Sc4Sb3Se [Cmmm, no. 65] / HSE06 hybrid DFT (remark: doubtful: it includes the strain energy of another functional's geometry) / formation energy from the elements -1.29 eV per atom
CuAgSn6 [R-3] / HSE06 hybrid DFT / formation energy from the elements 0.15 eV per atom
Hf5Al2C3 [R-3m] / r2SCAN meta-GGA / formation energy from the elements -0.91 eV per atom
SrGe2P2 [R-3m, no. 166] / mBEEF (remark: doubtful: it includes the strain energy of another functional's geometry) / formation energy from the elements -0.39 eV per atom
TiVAs [P-62m, no. 189] / MACE-MPA-0 (machine-learned potential) / formation energy from the elements -0.72 eV per atom
GeClI [Pnma, no. 62] / optB88-vdW / formation energy from the elements -1.08 eV per atom
La5Bi4Sb [Immm, no. 71] / PET-OMat-S (machine-learned potential) / formation energy from the elements -1.08 eV per atom
Ti2TaSn [P4_2/mmc, no. 131] / GGA-PBEsol / formation energy from the elements -0.24 eV per atom
C2H8ClN [C2/m, no. 12] / PET-MAD-S 1.6+D3(BJ) (machine-learned potential) / formation energy from the elements -0.35 eV per atom
EuCd2 [Imma, no. 74] / N12 (remark: doubtful: it includes the strain energy of another functional's geometry) / formation energy from the elements -0.27 eV per atom
SrAu2GeS2Se2 [P2_12_12, no. 18] / HSE06 hybrid DFT / formation energy from the elements -0.76 eV per atom
AuInOSe [P4mm] / GGA-PBEsol / formation energy from the elements -0.24 eV per atom
FeCu2Co2Pt4 [Cm, no. 8] / BEEF-vdW (remark: doubtful: it includes the strain energy of another functional's geometry) / formation energy from the elements -0.08 eV per atom
FeCu2Au [R-3m] / PET-OMat-S (machine-learned potential) / formation energy from the elements 0.15 eV per atom
LaY4ScO9 [Cm, no. 8] / WC (remark: doubtful: it includes the strain energy of another functional's geometry) / formation energy from the elements -3.74 eV per atom
Ge3Sc2Se3Te3 [R3m] / r2SCAN+rVV10 / formation energy from the elements -0.86 eV per atom